Simulation summary

When Zr₂RhIr (space group Cmcm, no. 63) is calculated with r2SCAN, the free-carrier plasma frequency is 4.05 eV, the root-mean-square Fermi velocity is 5.50 ×10⁵ m/s, the ρ0 × λ is 17.3 ×10⁻¹⁶ Ω m², the lowest Drude plasma frequency is 2.43 eV, the largest principal value of ωp is 5.36 eV and the ρλ along the most favorable axis is 10.1 ×10⁻¹⁶ Ω m². We ran r2SCAN on ZrTiNi2 (space group P21/m) and found that its free-carrier plasma frequency is 3.00 eV, its root-mean-square Fermi velocity is 2.93 ×10⁵ m/s, its ρ0 × λ is 17.6 ×10⁻¹⁶ Ω m², its lowest Drude plasma frequency is 2.79 eV, its largest principal value of ωp is 3.29 eV and its ρλ along the most favorable axis is 14.8 ×10⁻¹⁶ Ω m². When CaNi₂Cu (space group R-3m, no. 166) is calculated with r2SCAN, the free-carrier plasma frequency is 3.05 eV, the root-mean-square Fermi velocity is 2.93 ×10⁵ m/s, the ρ0 × λ is 16.5 ×10⁻¹⁶ Ω m², the lowest Drude plasma frequency is 2.58 eV, the largest principal value of ωp is 3.26 eV and the ρλ along the most favorable axis is 14.4 ×10⁻¹⁶ Ω m². When MnCu₂Zn (space group Fm-3m, no. 225) is calculated with r2SCAN, the free-carrier plasma frequency is 7.76 eV, the root-mean-square Fermi velocity is 8.58 ×10⁵ m/s, the ρ0 × λ is 7.80 ×10⁻¹⁶ Ω m² and the spin polarisation of the current is 49 %. When Sc5Ni2Au (space group I4/mcm) is calculated with r2SCAN, the free-carrier plasma frequency is 1.87 eV, the root-mean-square Fermi velocity is 1.67 ×10⁵ m/s, the ρ0 × λ is 26.3 ×10⁻¹⁶ Ω m², the lowest Drude plasma frequency is 1.72 eV, the largest principal value of ωp is 2.15 eV and the ρλ along the most favorable axis is 21.1 ×10⁻¹⁶ Ω m². When ErPt₃Al₅ (space group Pnma, no. 62) is calculated with r2SCAN, the free-carrier plasma frequency is 3.98 eV, the root-mean-square Fermi velocity is 5.98 ×10⁵ m/s, the ρ0 × λ is 19.2 ×10⁻¹⁶ Ω m², the lowest Drude plasma frequency is 2.76 eV, the largest principal value of ωp is 5.52 eV and the ρλ along the most favorable axis is 10.7 ×10⁻¹⁶ Ω m². We ran r2SCAN on ScIr₂Ga (space group P4/mmm, no. 123) and found that its free-carrier plasma frequency is 3.19 eV, its root-mean-square Fermi velocity is 5.57 ×10⁵ m/s, its ρ0 × λ is 31.5 ×10⁻¹⁶ Ω m², its lowest Drude plasma frequency is 2.78 eV, its largest principal value of ωp is 3.88 eV and its ρλ along the most favorable axis is 20.9 ×10⁻¹⁶ Ω m². When Ba2Au5Bi3 (space group Ibam) is calculated with r2SCAN+rVV10, the free-carrier plasma frequency is 2.50 eV, the root-mean-square Fermi velocity is 4.69 ×10⁵ m/s, the ρ0 × λ is 39.8 ×10⁻¹⁶ Ω m², the lowest Drude plasma frequency is 1.68 eV, the largest principal value of ωp is 2.89 eV and the ρλ along the most favorable axis is 29.2 ×10⁻¹⁶ Ω m².